Simulation summary

Compound, System, Method, Remark, Result
pristine Ru(0001), "reaction Hf(OiPr)4 → C12H27HfO4* + H* (by C-H scission; Hf(OiPr)4 = tetraisopropoxohafnium) at a full inhibitor layer of (dimethylamino)trimethylsilane (bound by SiMe3(NMe2) → SiC5H14N* + ½ H2; 1.9 per nm²), 1.57 nm² cell", optB88-vdW//r²SCAN+rVV10, "not checked against measurements; an unconfirmed saddle; the inhibitors move aside, over an unknown barrier", "transition-state energy relative to the separated reactants -0.19 eV; ETS − EIS, with the adsorbed state as initial state (IS) 0.59 eV; shift of the transition-state energy by the inhibitor, inhibited less uninhibited surface, each at its best site 1.94 eV"
"amorphous SiO2 dried to 1.4 free OH per nm², with strained Si atoms exposed", "reaction O-H* + GeCl4 → O-GeCl3* + HCl, 1.45 nm² cell", ωB97M-V//r²SCAN+rVV10 with a CCSD(T) cluster correction, r2SCAN+rVV10 missed its lab check on barriers; one patch of a glass that a learned potential made; the slab has a lower form, transition-state energy relative to the separated reactants 0.71 eV
a-Al2O3 (7.2 OH/nm²), "reaction [C5H7O2]* + WCl5 → Cl* + [C5H7O2]WCl4 at a full inhibitor layer of acetylacetone (enol) (bound by Hacac + OH* → C5H7O2* + H2O; 3.6 per nm²), 1.11 nm² cell", rev-vdW-DF2//r²SCAN+rVV10, "not checked against measurements; from a constrained structure, not a true saddle; one patch of a glass that a learned potential made; the slab has a lower form; the true top may be higher", "transition-state energy relative to the separated reactants 2.58 eV; ETS − EIS, with the adsorbed state as initial state (IS) 3.24 eV"
bare TiN(100), "reaction WCl5 → WCl4* + Cl* at a full inhibitor layer of aniline (bound by aniline → C6H6N* + ½ H2; 4.5 per nm²), 1.78 nm² cell", rev-vdW-DF2//r²SCAN+rVV10, not checked against measurements; the top may be a constrained point on the way into the layer, "transition-state energy relative to the separated reactants 0.90 eV; shift of the transition-state energy by the inhibitor, inhibited less uninhibited surface, each at its best site 5.16 eV"
a-Si3N4 surface bearing 4.3 NH2 groups and 4.3 NH groups per nm², "reaction N-H* + MoO2Br2 → N-MoO2Br* + HBr at a full inhibitor layer of acetic acid (bound by AcOH + NH2* → C2H3O2* + NH3; 4.3 per nm²), less one molecule per cell,, 1.16 nm² cell", r²SCAN+rVV10, not checked against measurements; its edge-sharing tetrahedra may be unusually reactive; one patch of a glass that a learned potential made; the slab has a lower form, "transition-state energy relative to the separated reactants -0.07 eV; ETS − EIS, with the adsorbed state as initial state (IS) 1.27 eV; shift of the transition-state energy by the inhibitor, inhibited less uninhibited surface, each at its best site 0.75 eV; ΔE_rxn (separated reactants → adsorbed products) -0.36 eV; reaction energy between isolated reactants and isolated products 0.00 eV"
pristine W(110), "reaction HfCp(OMe)3 → Hf(C5H5)(OMe)2* + OMe* (HfCp(OMe)3 = (cyclopentadienyl)trimethoxohafnium) at a full inhibitor layer of acetic acid (bound by AcOH → C2H3O2* + ½ H2; 7.4 per nm²), less one molecule per cell,, 1.48 nm² cell", optB88-vdW//r²SCAN+rVV10, "not checked against measurements; from a constrained structure, not a true saddle; the inhibitors move aside, over an unknown barrier", "transition-state energy relative to the separated reactants 3.18 eV; ETS − EIS, with the adsorbed state as initial state (IS) 3.67 eV; shift of the transition-state energy by the inhibitor, inhibited less uninhibited surface, each at its best site 6.00 eV"
hydroxylated m-ZrO2(-111) with 4.5 bridging OH/nm², "reaction MoCl5 → MoCl4* + Cl* at a full inhibitor layer of acetic acid (bound by AcOH + OH* → C2H3O2* + H2O; 4.5 per nm²), less one molecule per cell,, 1.33 nm² cell", optB88-vdW//r²SCAN+rVV10, not checked against measurements; a higher saddle may lie on the way; an unconfirmed saddle, "transition-state energy relative to the separated reactants -0.36 eV; ETS − EIS, with the adsorbed state as initial state (IS) 0.76 eV; shift of the transition-state energy by the inhibitor, inhibited less uninhibited surface, each at its best site 2.36 eV"
pristine Cu(111), "reaction [C5H7O2]* + Ta(NMe2)5 → NMe2* + [C5H7O2]Ta(NMe2)4* (Ta(NMe2)5 = pentakis(dimethylamido)tantalum) at a full inhibitor layer of acetylacetone (enol) (bound by Hacac → C5H7O2* + ½ H2; 2.7 per nm²), less one molecule per cell,, 1.48 nm² cell", r²SCAN+rVV10, "not checked against measurements; from a constrained structure, not a true saddle", "transition-state energy relative to the separated reactants -0.10 eV; ETS − EIS, with the adsorbed state as initial state (IS) 0.94 eV"
a-HfO2 (6.7 OH/nm²), "reaction O-[C4H12NSi]* + Hf(NEtMe)4 → O-Hf(NEtMe)3* + [C4H12NSi]NEtMe (Hf(NEtMe)4 = tetrakis(ethylmethylamido)hafnium) at a full inhibitor layer of bis(dimethylamino)dimethylsilane (bound by SiMe2(NMe2)2 + H* → SiC4H12N* + C2H7N; 1.7 per nm²), 1.19 nm² cell", r²SCAN+rVV10, "not checked against measurements; a higher saddle may lie on the way; from a constrained structure, not a true saddle; one patch of a glass that a learned potential made; other bonds change too; the true top may be higher", "transition-state energy relative to the separated reactants 0.89 eV; ETS − EIS, with the adsorbed state as initial state (IS) 1.92 eV"
amorphous TiO2 with 4.1 OH per nm², "reaction O-H* + Ru(tmm)(CO)3 → O-Ru(CO)3(tmm·H)* (Ru(tmm)(CO)3 = tricarbonyl(trimethylenemethane)ruthenium) at a full inhibitor layer of acetic acid (bound by AcOH + OH* → C2H3O2* + H2O; 4.1 per nm²), less one molecule per cell,, 1.46 nm² cell", r²SCAN+rVV10, not checked against measurements; one patch of a glass that a learned potential made, "transition-state energy relative to the separated reactants 0.27 eV; ETS − EIS, with the adsorbed state as initial state (IS) 1.06 eV; shift of the transition-state energy by the inhibitor, inhibited less uninhibited surface, each at its best site -0.02 eV; ΔE_rxn (separated reactants → adsorbed products) -1.02 eV"
bare Mo(110), "reaction [C4H10O3P]* + Mo(CO)6 → [C4H10O3P]Mo(CO)5* + CO at a full inhibitor layer of butylphosphonic acid (bound by BuPO3H2 → PC4H10O3* + ½ H2; 5.9 per nm²), 1.54 nm² cell", optB88-vdW//r²SCAN+rVV10, "not checked against measurements; from a constrained structure, not a true saddle", transition-state energy relative to the separated reactants 5.65 eV
a-Ta2O5 (4.7 OH/nm²), "reaction Ru(tmm)(CO)3 → Ru(tmm)(CO)2* + CO (Ru(tmm)(CO)3 = tricarbonyl(trimethylenemethane)ruthenium) at a full inhibitor layer of butanethiol (bound by BuSH + OH* → C4H9S* + H2O; 3.1 per nm²), 1.27 nm² cell", HSE06-D3(BJ)//r²SCAN+rVV10, "not checked against measurements; from a constrained structure, not a true saddle; one patch of a glass that a learned potential made; the slab has a lower form", "transition-state energy relative to the separated reactants 1.19 eV; ETS − EIS, with the adsorbed state as initial state (IS) 1.86 eV; shift of the transition-state energy by the inhibitor, inhibited less uninhibited surface, each at its best site 0.54 eV"